First-principles data

r2SCAN+rVV10 run on clean W(110) surface, tris(tert-butoxy)(hydroxy)silane adsorbed on a full inhibitor layer of (dimethylamino)trimethylsilane (bound by SiMe3(NMe2) → SiC5H14N* + ½ H2; 2.0 per nm²), less one molecule per cell,, 1.48 nm² cell finished: d_min(H_molecule–W_surface) = 2.76 Å, precursor Si height relative to the top of the undisturbed layer (highest heavy atom) = -0.3 Å, net Bader charge of the adsorbed molecule = -0.17 e
r2SCAN+rVV10 run on bare tetragonal W2N(001), of the β-Mo2N type, bis(ethylcyclopentadienyl)ruthenium adsorbed on a full inhibitor layer of (dimethylamino)trimethylsilane (bound by SiMe3(NMe2) → SiC5H14N* + ½ H2; 2.0 per nm²), 1.46 nm² cell (remark: its electronic state is in doubt; the slab has a lower form) finished: d_min(H_molecule–W_surface) = 2.82 Å, precursor Ru height relative to the top of the undisturbed layer (highest heavy atom) = 1.5 Å, net Bader charge of the adsorbed molecule = -0.05 e